{"compound": "Au5LaGe2", "space_group": "Immm", "method": "r2SCAN", "principal EFG component V_zz at the La site [×10²¹ V/m²]": 5.60, "lanthanum electric field gradient (EFG) asymmetry parameter": 0.46, "magnitude of the La quadrupole coupling constant [MHz]": 27.9, "La NQR frequency ν_NQR (highest line) [MHz]": 5.85, "principal EFG component V_zz at the Ge site [×10²¹ V/m²]": 5.20, "germanium electric field gradient (EFG) asymmetry parameter": 0.72}